Calculated properties

At the r2SCAN+rVV10 level, the diamond(100)-(2×1) surface with H on both atoms of every dimer, one each, following adsorption of 4.0 HF per nm² (1.01 nm² slab cell) (remark: a rebuilt layer, which a real surface needn't reach; from a provisional projection) shows a mean ICOHP of the intact back bonds to C before the modification (surface C bonded to 1 H of the added atoms) of -10.65 eV and a mean ICOHP of the intact back bonds to C after the modification (surface C bonded to 1 H of the added atoms) of -10.70 eV. According to r2SCAN+rVV10, initially bare 4H-SiC(11$\bar{2}$0) after adsorption of 0.9 S per nm² (1.07 nm² slab cell) (remark: from a provisional projection) has a mean ICOHP of the intact back bonds to C before the modification (surface Si bonded to 1 S of the added atoms) of -8.46 eV and a mean ICOHP of the intact back bonds to C after the modification (surface Si bonded to 1 S of the added atoms) of -7.50 eV.